Simulation summary

r²SCAN run on Al2In2N3Sb (Pm), N-site O (site 3 of 6), 1 out of 12 finished: substitutional energy = -2.60 eV
HSE run on AgZn3InS5 (P1), Cd substituting for Zn (site 1 of 6), 1 in 12 finished: theoretical largest eigenvalue gap in the neighborhood of the Fermi level = 2.358 eV, theoretical gap between the highest occupied and lowest unoccupied levels = 2.358 eV
r²SCAN run on Sc2Ag2Al (Cmmm) finished: formation energy = -0.31 eV per atom
N12 run on NbSr6O8 (Fm-3m), neutral O-site vacancy (5-fold site), supercell size: 30 atoms finished: DOS near EF (about ±0.4 eV) = 0.441 states/eV per atom
DFT-LDA run on Cu3NiMg2 (R-3m), neutral Mg-site vacancy, 24-atom supercell, referenced to the pure elements (remark: doubtful: it includes the strain energy of another functional's geometry) finished: ΔEf = 2.07 eV
HSE06+D3 run on GaRhSe3 (P21/m) finished: theoretical smallest valence-to-conduction band gap at the same k-point = 1.777 eV
HSEsol+SOC run on radium oxide, film with its surfaces parallel to the (11-20) planes, thickness ~12 Å, Sr replacing the outermost Ra atoms finished: theoretical smallest valence-to-conduction band gap at the same k-point = 2.429 eV
HISS+SOC run on strontium metavanadate (010) surface (C2/m), 7.3 Å thick (remark: doubtful: it includes the strain energy of another functional's geometry) finished: specific surface energy = 0.56 J/m^2
MACE-MPA-0 (machine-learned potential) run on BiSc5 (Cmmm) finished: formation energy = -0.23 eV per atom
GGA-PBEsol run on AlPt6Ta (P4/mmm), neutral Al on the Pt site (next to 8 Pt and 4 Ta), supercell size: 32 atoms finished: DOS near EF (about ±0.4 eV) = 0.463 states/eV per atom
GGA-PBEsol run on CdAg2GeS4 (100) surface (I-42m), 13.9 Å thick finished: ionisation energy = 6.15 eV
vdW-DF-C09 run on β-Y2Si2O7 (C2/m), Rh substituting for Si, 1 in 6 (remark: doubtful) finished: theoretical largest eigenvalue gap in the neighborhood of the Fermi level = 1.097 eV
HSE run on InZnEu (Imm2) finished: DOS near EF (about ±0.4 eV) = 0.332 states/eV per atom, spin polarization near the Fermi level = 23.30 %, largest single-site spin moment (m_max) = 7.044 μ_B, energy relative to the composition-weighted average of EuIn2 and EuZn2 in their Imma forms = -36.37 meV/atom
GGA-PBEsol run on Be4RbAs3 (P4/mmm), neutral As-site vacancy (8-fold site), supercell size: 64 atoms finished: total spin moment per cell = 0.973 μ_B, largest single-site spin moment (m_max) = 0.034 μ_B
r²SCAN run on Al2GaAs3 (010) surface (Pmn21), 12.1 Å thick finished: electron affinity χ = 4.09 eV
r²SCAN run on Sc3FeC3 (Cmcm), Mo substituting for Fe, 1 in 4 finished: lattice constant a = 8.225 Å, lattice parameter b = 9.672 Å, length of lattice vector c = 4.707 Å, average of the 3 shortest interatomic distances from the doping site = 1.938 Å, relative change in volume per atom = 2.825 %